With DFT (r2SCAN), we obtain for an H atom (neighbours Zn at 1.82 Å (which has 3 O), In at 1.85 Å (4 O); nearest O at 2.33 and 2.58 Å) at an O vacancy holding one H (charge 0; as H on metal; the missing O was bonded to 2 In and 1 Ga; nearest metals In at 1.7 Å, In at 2.1 Å, Ga at 2.9 Å, Zn at 3.0 Å and Ga at 3.1 Å) in low-density amorphous structure of InGaZnO₄ at 5.53 grams per cubic centimetre (remark: not checked against measurements; a learned potential made the glass; it may ionize in a larger cell; this form is never the stable one in HSE06) a ¹H isotropic hyperfine coupling constant of 177 MHz, a ¹H hyperfine interaction along the principal axis of weakest coupling of 174 MHz, a ¹H A-tensor principal value (middle by absolute value) of 175 MHz and a largest-magnitude principal value of the ¹H hyperfine tensor of 181 MHz.

With HSE06 on r2SCAN geometries, we obtain for an H atom (neighbours Zn at 1.64 Å (which has 3 O), In at 2.13 Å (6 O); nearest O at 2.60 and 2.65 Å) at an O vacancy with one H 2.3 Å away (charge 0; as H on metal; the missing O was bonded to 1 In and 3 Zn; the metals nearest to the vacant site are Zn at 1.7 Å, Zn at 1.8 Å, Zn at 1.8 Å, In at 2.3 Å and Ga at 3.6 Å) in amorphous In-Ga-Zn oxide (In:Ga:Zn = 1:1:4) (remark: not checked against measurements; a learned potential made the glass; it may ionize in a larger cell; this form is never the stable one in HSE06) a ¹H isotropic hyperfine coupling constant of 134 MHz, a ¹H hyperfine interaction along the principal axis of weakest coupling of 130 MHz, a ¹H A-tensor principal value (middle by absolute value) of 133 MHz and a largest-magnitude principal value of the ¹H hyperfine tensor of 137 MHz.

Calculations on an H atom (neighbours Ga at 1.54 Å (which has 3 O), Zn at 2.23 Å (4 O); nearest O at 2.63 and 2.66 Å) at an O vacancy holding one H (charge 0; as H on metal; the missing O was bonded to 2 Ga and 1 Zn; nearest metals Ga at 1.6 Å, Zn at 2.1 Å, Ga at 2.8 Å, Ga at 3.1 Å and Ga at 3.2 Å) in amorphous GaZnO_x (Ga/Zn = 5/1) with LAK on r2SCAN geometries (remark: not checked against measurements; a learned potential made the glass; this form is never the stable one in HSE06) yield a ¹H isotropic hyperfine coupling constant of 5.7 MHz, a ¹H hyperfine interaction along the principal axis of weakest coupling of 4.5 MHz, a ¹H A-tensor principal value (middle by absolute value) of 4.9 MHz and a largest-magnitude principal value of the ¹H hyperfine tensor of 7.6 MHz.

With HSE06 on r2SCAN geometries, we obtain for an H atom (neighbours Ga at 1.55 Å (which has 3 O), In at 1.95 Å (6 O); nearest O at 2.33 and 2.38 Å) at an O vacancy with one H 3.1 Å away (charge 0; as H on metal; the missing O was bonded to 1 In and 2 Ga; the metals nearest to the vacant site are Ga at 1.9 Å, Ga at 2.2 Å, In at 2.2 Å, Ga at 2.6 Å and Ga at 3.5 Å) in amorphous InGaO_x (In/Ga = 1/1) (remark: not checked against measurements; a learned potential made the glass; it may ionize in a larger cell; this form is never the stable one in HSE06) a ¹H isotropic hyperfine coupling constant of 6.7 MHz, a ¹H hyperfine interaction along the principal axis of weakest coupling of 4.8 MHz, a ¹H A-tensor principal value (middle by absolute value) of 5.5 MHz and a largest-magnitude principal value of the ¹H hyperfine tensor of 9.9 MHz.

With HSE06 on r2SCAN geometries, we obtain for an H atom (neighbours Ga at 1.54 Å (which has 3 O), Ga at 2.08 Å (4 O); nearest O at 2.28 and 2.47 Å) at an O vacancy with one H 3.7 Å away (charge 0; as H on metal; the missing O was bonded to 3 Ga; the metals nearest to the vacant site are Ga at 1.7 Å, In at 2.2 Å, In at 2.3 Å, In at 3.0 Å and Ga at 3.4 Å) in amorphous InGaO_x (In/Ga = 1/2) (remark: not checked against measurements; a learned potential made the glass; this form is never the stable one in HSE06) a ¹H isotropic hyperfine coupling constant of 8.7 MHz, a ¹H hyperfine interaction along the principal axis of weakest coupling of 7.0 MHz, a ¹H A-tensor principal value (middle by absolute value) of 7.8 MHz and a largest-magnitude principal value of the ¹H hyperfine tensor of 11.1 MHz.

Calculations on an H atom (neighbours Ga at 1.74 Å (which has 3 O), Zn at 1.81 Å (3 O); nearest O at 2.72 and 2.82 Å) at an O vacancy holding one H (charge 0; as H on metal; the missing O was bonded to 2 Ga and 2 Zn; nearest metals Zn at 2.0 Å, Zn at 2.1 Å, Ga at 2.1 Å, Ga at 2.3 Å and Zn at 3.1 Å) in non-crystalline In–Ga–Zn oxide with [In]:[Ga]:[Zn] = 1:3:6 with DFT (r2SCAN) (remark: not checked against measurements; a learned potential made the glass; this form is never the stable one in HSE06) yield a ¹H isotropic hyperfine coupling constant of 53 MHz, a ¹H hyperfine interaction along the principal axis of weakest coupling of 48.6 MHz, a ¹H A-tensor principal value (middle by absolute value) of 49.5 MHz and a largest-magnitude principal value of the ¹H hyperfine tensor of 60.8 MHz.

Calculations on an H that isn't a hydroxyl's at an O vacancy holding one H (charge 0; with one electron trapped on metals) in non-crystalline In–Ga–Zn oxide with [In]:[Ga]:[Zn] = 1:3:2 with HSE06 on r2SCAN geometries (remark: not checked against measurements; a learned potential made the glass; such forms are almost never the stable ones; some sites may ionize in a larger cell; some sites have a separate and much higher structure than the next lower charge's) yield a ⟨a_iso(¹H)⟩ over 23 sites of 59 MHz, a ¹H hyperfine Fermi contact term (minimum over 23 sites) of 1.0 MHz, a highest isotropic hyperfine constant a_iso of ¹H across 23 sites of 220 MHz, a spread (1 s.d.) of the isotropic hyperfine constant a_iso of ¹H among 23 sites of 65 MHz and a ⟨A_iso⟩ for ¹H over the 6 sites bonded to 2 Ga of 39 MHz.

Calculations on an H atom (neighbours Ga at 1.63 Å (which has 5 O), Ga at 1.65 Å (4 O); nearest O at 2.40 and 2.43 Å) at an O vacancy holding one H (charge 0; as H on metal; the missing O was bonded to 3 Ga; nearest metals Ga at 1.5 Å, Ga at 2.0 Å, Ga at 3.0 Å, Ga at 3.2 Å and Ga at 3.3 Å) in non-crystalline Ga₂O₃ with LAK on r2SCAN geometries (remark: not checked against measurements; a learned potential made the glass; this form is never the stable one in HSE06) yield a ¹H isotropic hyperfine coupling constant of 1.6 MHz, a ¹H hyperfine interaction along the principal axis of weakest coupling of 0.6 MHz, a ¹H A-tensor principal value (middle by absolute value) of 0.9 MHz and a largest-magnitude principal value of the ¹H hyperfine tensor of 3.3 MHz.